Computed values

compound; space group; method; magnetic moment [μB per atom]
B4C4Lu6O22; C2/c; DFT-r2SCAN; 0.0
HfSb; P63/mmc; r²SCAN+rVV10; 0.0
Bi(CN2)F; Pmmm; DFT-HSE06; 0.0
CsCu2SCl; R-3m; DFT-HSE06; 0.0
KLiTe; P4/nmm; DFT-HSE06; 0.0
AlCo4LiO8; F-43m; DFT-r2SCAN; 0.0
Cu2Si2Y; I4/mmm; DFT-r2SCAN; 0.0
B4HfMn; P6/mmm; DFT-r2SCAN; 0.0
LiAl7; P4/mmm; DFT-PBEsol; 0.0
Rb2O2H(OH)·H2O; Pm; r²SCAN+rVV10; 0.0
Hg5O; P-3m1; r²SCAN+rVV10; 0.0
Rb2GeO3; Cmc21; DFT-r2SCAN; 0.0
N2TeTh2; I4/mmm; r²SCAN+rVV10; 0.0
Na2TeI2Cl4; C2/m; r²SCAN+rVV10; 0.0
AgCoCs2F6; Fm-3m; r²SCAN+rVV10; 0.0
H6RuY2; Fm-3m; DFT-PBEsol; 0.0
NaSnTe2; R-3m; DFT-PBE; 0.0
Sc3C2Cl; P-3m1; rev-vdW-DF2; 0.0
TcOs3; P63/mmc; DFT-r2SCAN; 0.0
AsCsHg2I2; P-4m2; r²SCAN+rVV10; 0.0
Ag3RbS2; P-3m1; r²SCAN+rVV10; 0.0
Ag2Na4Se3; Immm; DFT-HSE06; 0.0
Li6PtTe2; Fm-3m; DFT-PBE; 0.0
GaSn2TaO8; P2; DFT-r2SCAN; 0.0
AlBiTe; R-3m; HSE06+D3; 0.0
H2OSi2; Cm; r²SCAN+rVV10; 0.0
Ca2CuSi3; Imm2; DFT-r2SCAN; 0.0
O5PtS; C2/c; DFT (LDA); 0.0
BiIO2Sr; I4mm; DFT-r2SCAN; 0.0
Rh3Si4Ta3W2; Pm; DFT-r2SCAN; 0.0
BiO6ScSr2; R-3; DFT-r2SCAN; 0.0
PbPdSb; F-43m; DFT-r2SCAN; 0.0